Simulation summary

1. NiAs-type TiSb [P63/mmc]: LDA shear modulus 51 GPa, Young's modulus 132 GPa